DFT results

- H<sub>2</sub>S adsorption on AlN(0001) covered by OH on 0.75 and H<sub>2</sub>O on 0.25 of the top Al atoms, coverage 1.00 per nm², intact: rev-vdW-DF2//r2SCAN+rVV10 (remark: not checked against measurements; the slab has an unscreened polarization field; the surface is metastable, as it has a lower form) adsorption energy (negative if bound) -0.30 eV
- GaI3 adsorbed on α-cristobalite SiO2(101) with 4.9 single silanols per nm², coverage 0.61 per nm², intact: RPBE-D3//r2SCAN+rVV10 (remark: the same calculation in r2SCAN+rVV10 missed its lab check; counts from the monomer, though the vapour can be largely dimers) adsorption energy (negative if bound) -0.86 eV
- SiMe3Cl adsorbed on bare Ge(100), with buckled dimers (p(2×2)), coverage 0.78 per nm², intact: r2SCAN+rVV10 (remark: this method missed its lab check) adsorption energy (negative if bound) -0.61 eV
- SiMe3F adsorbed on Si(111), with one H on each top Si atom, coverage 0.87 per nm², intact: HSE06-D3//r2SCAN+rVV10 (remark: not checked against measurements) adsorption energy (negative if bound) -0.37 eV
- HCOOH on β-Si<sub>3</sub>N<sub>4</sub>(0001) (6.0 F/nm², 6.0 NH/nm²), coverage 0.67 per nm², intact: rev-vdW-DF2//r2SCAN+rVV10 (remark: not checked against measurements) adsorption energy (negative if bound) -0.49 eV
- SiH3(NMe2) adsorbed on bare TiN(100), coverage 0.86 per nm², intact: rev-vdW-DF2 (remark: the same calculation in r2SCAN+rVV10 missed its lab check) adsorption energy (negative if bound) -1.51 eV
- hydroxylated bixbyite Y<sub>2</sub>O<sub>3</sub>(111) (3.1 bridging OH per nm²) with adsorbed SiH<sub>2</sub>I<sub>2</sub>, coverage 0.52 per nm², intact: ωB97M-V//r2SCAN+rVV10 (remark: not checked against measurements; at best metastable, as a reacted form is lower in r2SCAN+rVV10) adsorption energy (negative if bound) -1.89 eV
- atomic Cl adsorbed on Si-terminated hexagonal MoSi2(10-11): optB88-vdW//rev-vdW-DF2 (remark: the same calculation in rev-vdW-DF2 missed its lab check) adsorption energy (negative if bound) -3.58 eV, formation energy (against HCl(g) and H2(g)) -1.37 eV